YSc2In2N5 (R3m), +1.5% uniaxial deformation along [1-100]
functional: SevenNet-l3i5+D3(BJ) (machine-learned potential)
volume: 12.6 Å³/atom

MgZnSe2 (Cm)
functional: SevenNet-0 (machine-learned potential)
remark: without LO-TO splitting
highest zone-center phonon: 277 cm-1

SbAgSn2Al2 (P-6m2)
functional: PBE
formation energy: 0.17 eV/atom

TiMo3N2 (Imm2), +2.25% shear deformation between [010] and [100]
functional: PBEsol
mean distance to the nearest neighbour: 2.065 Å
shortest distance from Mo to its first shell of neighbours: 2.069 Å
longest distance from Mo to its first shell of neighbours: 2.117 Å

tetragonal Ruddlesden–Popper La4Ni3O10, +1.6% (001) biaxial strain, out-of-plane dimension fixed
functional: PET-OMat-S (machine-learned potential)
energy relative to the unstrained cell: 6.800 meV/atom
mean in-plane stress, positive in tension: 5.269 GPa

alpha-MoTe2, +2% [11-20] uniaxial strain, lateral dimensions fixed
functional: vdW-DF-cx
lowest optical phonon at the zone centre (negative if imaginary): 18.45 cm⁻¹

TaIrO4 (P21/c), at 15 gigapascals
functional: PBEsol
remark: doubtful: the gap is so narrow that the bands may be inverted
electron effective mass: 0.99 m_e

SnSiO4 (C2/m)
functional: PBEsol
computed band gap: 2.70 eV

In3AlO6 (R3), biaxial ε_∥ = +2%, (10-10) plane
functional: LDA
volume: 11.5 Å³/atom

BiSb3SeTe5 (R3m)
functional: PBE+D3(BJ)
volume: 31.0 Å³/atom

Sr2RuSnO6 (I4/m)
functional: MACE-MPA-0 (machine-learned potential)
remark: without LO-TO splitting
highest zone-center phonon: 681 cm-1

GaAl2P3 (Cc), biaxial ε_∥ = +1.2%, (010) plane
functional: PBE
remark: doubtful
electron effective mass: 0.36 m_e